{"compound": "abstraction reaction MoO₂I₂ + CH₃ → MoO₂I + CH₃I in the gas phase", "method": "r²SCAN-D4//ωB97X-D3(BJ)", "remark": "the same calculation in ωB97M-V missed its lab check on activation energies; the saddle lies below the separated products; part of the path wasn't followed, so the barrier may be higher", "transition-state enthalpy at 298 K (relative to the separated reactants, doublet path) [kJ/mol]": 11.1}